| Formula | Symmetry | Case | Functional | Computed band gap [eV] |
|---|---|---|---|---|
| ZnAg3Y4 (110) surface | P4/mmm | 7.5 Å thick film | DFT (PBEsol) | 0.0 |